Computed values

| compound | space group | case | theory | remark | isotropic ²⁹Si hyperfine coupling a [MHz] | axial ²⁹Si hyperfine coupling b (A∥ = a + 2b) [MHz] |
|---|---|---|---|---|---|---|
| 4H-carborundum | P63mc, hexagonal | carbon-phosphorus pair (C_Si–P_Si), 4H polytype, charge 0, spin 1/2, on the quasi-cubic site of Si and the quasi-cubic site of Si, about C1 symmetry, nucleus: Si with 4 C at 1.88 to 1.90 Å, 2.67 Å from the atom with the most spin | HSE06 | this charge is never the stable one; the isotropic part lacks core polarization | -51.5 | -3.14 |
| diamond cubic elemental silicon | Fd-3m, cubic | complex formed by gold at a substitutional site and an interstitial vanadium atom, charge -1, spin 3/2, about C3v symmetry, nucleus: Si with 4 Si at 2.32 to 2.43 Å and 1 V at 2.49 Å, 2.49 Å from the atom with the most spin, mean of 3 alike | HSE06 | sensitive to the k-mesh; the isotropic part lacks core polarization | 17.8 | 0.73 |